DFT results

Zr2Ti3Co4 in No. 14 by r²SCAN → average Bader charge of Zr 1.42 e, average Bader charge of Ti 1.14 e, average Bader charge of Co -1.57 e
KLiIrBr6 in No. 163 by r²SCAN+rVV10 → average Bader charge of K 0.85 e, average Bader charge of Li 0.90 e, average Bader charge of Ir 0.86 e, average Bader charge of Br -0.44 e
ZrIr6Al5 in No. 65 by r²SCAN → average Bader charge of Zr 1.80 e, average Bader charge of Ir -2.13 e, average Bader charge of Al 2.20 e
BaRhIn2 in No. 63 by r²SCAN → average Bader charge of Ba 1.18 e, average Bader charge of Rh -1.08 e, average Bader charge of In -0.05 e